At the GGA-PBEsol level, a single Cu adatom on Cu(111) with W in a quarter of its top layer (remark: the added element's arrangement is assumed) shows a shortest distance to an Cu atom at the transition state of the lowest-barrier hop of 2.34 Å, an adatom height at the transition state of the easiest hop, relative to the clean surface's outermost atom of 1.93 Å, a net Bader charge at the saddle point of the lowest-energy hopping path of -0.03 e and a magnitude of the adatom's Hirshfeld magnetic moment (spin only) at the easiest hop's transition state of 0.03 μ_B.